DFT results

[r2SCAN] InZnPd2 (P4/mmm, No. 123): average volume of palladium atoms by Bader partitioning = 17.8 Å^3, average volume of zinc atoms by Bader partitioning = 12.4 Å^3, average volume of indium atoms by Bader partitioning = 15.2 Å^3
[r2SCAN+U+rVV10] Cs3LiCu2Br8 (C2/m): average volume of cesium atoms by Bader partitioning = 39.1 Å^3, average volume of lithium atoms by Bader partitioning = 4.0 Å^3, average volume of copper atoms by Bader partitioning = 14.2 Å^3, average volume of bromine atoms by Bader partitioning = 39.7 Å^3
[r2SCAN] TcCsF8 (P4/nmm, No. 129): average volume of cesium atoms by Bader partitioning = 34.5 Å^3, average volume of technetium atoms by Bader partitioning = 7.4 Å^3, average volume of fluorine atoms by Bader partitioning = 14.3 Å^3
[r2SCAN] HfFe2Sb (Fm-3m, No. 225): average volume of iron atoms by Bader partitioning = 13.5 Å^3, average volume of hafnium atoms by Bader partitioning = 13.4 Å^3, average volume of antimony atoms by Bader partitioning = 20.1 Å^3
[r2SCAN] ScHf2Zr7 (Immm): average volume of scandium atoms by Bader partitioning = 13.9 Å^3, average volume of hafnium atoms by Bader partitioning = 27.6 Å^3, average volume of zirconium atoms by Bader partitioning = 23.2 Å^3
[r2SCAN+rVV10] AuSr3N (Pm-3m, No. 221): average volume of strontium atoms by Bader partitioning = 21.1 Å^3, average volume of gold atoms by Bader partitioning = 51.4 Å^3, average volume of nitrogen atoms by Bader partitioning = 20.5 Å^3
[r2SCAN] La6N5S (C2/m, No. 12): average volume of lanthanum atoms by Bader partitioning = 20.5 Å^3, average volume of nitrogen atoms by Bader partitioning = 17.7 Å^3, average volume of sulfur atoms by Bader partitioning = 25.5 Å^3
[r2SCAN] Ga2Ca3Si3O12 garnet: average volume of calcium atoms by Bader partitioning = 10.9 Å^3, average volume of gallium atoms by Bader partitioning = 6.8 Å^3, average volume of silicon atoms by Bader partitioning = 2.9 Å^3, average volume of oxygen atoms by Bader partitioning = 13.3 Å^3
[r2SCAN] Ca6ZnGa3 (P21/m): average volume of calcium atoms by Bader partitioning = 16.8 Å^3, average volume of zinc atoms by Bader partitioning = 43.2 Å^3, average volume of gallium atoms by Bader partitioning = 41.2 Å^3
[r2SCAN+rVV10] Co3NiTe8 (R-3m, No. 166): average volume of nickel atoms by Bader partitioning = 12.3 Å^3, average volume of cobalt atoms by Bader partitioning = 11.9 Å^3, average volume of tellurium atoms by Bader partitioning = 29.4 Å^3
[r2SCAN] SnCu2Sr2 (Immm, No. 71): average volume of strontium atoms by Bader partitioning = 20.4 Å^3, average volume of copper atoms by Bader partitioning = 22.9 Å^3, average volume of tin atoms by Bader partitioning = 37.6 Å^3
[r2SCAN] NiScC (P42/mmc, No. 131): average volume of scandium atoms by Bader partitioning = 10.2 Å^3, average volume of nickel atoms by Bader partitioning = 15.3 Å^3, average volume of carbon atoms by Bader partitioning = 13.4 Å^3
[r2SCAN+rVV10] MgCuK2Cl5 (Cmc21, No. 36): average volume of potassium atoms by Bader partitioning = 19.9 Å^3, average volume of copper atoms by Bader partitioning = 15.6 Å^3, average volume of magnesium atoms by Bader partitioning = 5.7 Å^3, average volume of chlorine atoms by Bader partitioning = 30.5 Å^3
[r2SCAN] Ga2Cu8Si (C2/m, No. 12): average volume of copper atoms by Bader partitioning = 11.7 Å^3, average volume of gallium atoms by Bader partitioning = 13.0 Å^3, average volume of silicon atoms by Bader partitioning = 13.4 Å^3
[r2SCAN+rVV10] C2H5N4Cl (P21, No. 4): average volume of carbon atoms by Bader partitioning = 10.8 Å^3, average volume of hydrogen atoms by Bader partitioning = 3.9 Å^3, average volume of nitrogen atoms by Bader partitioning = 12.8 Å^3, average volume of chlorine atoms by Bader partitioning = 35.6 Å^3
[r2SCAN] AlGaFe4Ti2 (P4/mmm, No. 123): average volume of titanium atoms by Bader partitioning = 9.3 Å^3, average volume of iron atoms by Bader partitioning = 15.1 Å^3, average volume of gallium atoms by Bader partitioning = 13.3 Å^3, average volume of aluminum atoms by Bader partitioning = 6.5 Å^3
[r2SCAN] GaZn3Rh (P213, No. 198): average volume of rhodium atoms by Bader partitioning = 17.8 Å^3, average volume of zinc atoms by Bader partitioning = 13.5 Å^3, average volume of gallium atoms by Bader partitioning = 12.9 Å^3
[r2SCAN] Sc2IrAg (Fm-3m): average volume of scandium atoms by Bader partitioning = 10.6 Å^3, average volume of iridium atoms by Bader partitioning = 29.0 Å^3, average volume of silver atoms by Bader partitioning = 21.7 Å^3
[r2SCAN] Zn3FeZr4 (P4/mmm, No. 123): average volume of zirconium atoms by Bader partitioning = 16.2 Å^3, average volume of iron atoms by Bader partitioning = 19.1 Å^3, average volume of zinc atoms by Bader partitioning = 19.8 Å^3
[r2SCAN+rVV10] SiS2 (P21/c, No. 14): average volume of silicon atoms by Bader partitioning = 5.8 Å^3, average volume of sulfur atoms by Bader partitioning = 31.4 Å^3
[r2SCAN] TlCd3La4 (R-3m, No. 166): average volume of lanthanum atoms by Bader partitioning = 27.0 Å^3, average volume of cadmium atoms by Bader partitioning = 33.3 Å^3, average volume of thallium atoms by Bader partitioning = 37.7 Å^3
[r2SCAN] TiV3W4 (Pmmm): average volume of titanium atoms by Bader partitioning = 9.5 Å^3, average volume of vanadium atoms by Bader partitioning = 10.3 Å^3, average volume of tungsten atoms by Bader partitioning = 19.4 Å^3
[r2SCAN] InFe3Ge2 (P6/mmm, No. 191): average volume of iron atoms by Bader partitioning = 12.2 Å^3, average volume of indium atoms by Bader partitioning = 20.8 Å^3, average volume of germanium atoms by Bader partitioning = 18.0 Å^3
[r2SCAN] Zn3Pt4Sr2Ge (P-4m2, No. 115): average volume of strontium atoms by Bader partitioning = 17.8 Å^3, average volume of platinum atoms by Bader partitioning = 25.3 Å^3, average volume of zinc atoms by Bader partitioning = 13.8 Å^3, average volume of germanium atoms by Bader partitioning = 16.8 Å^3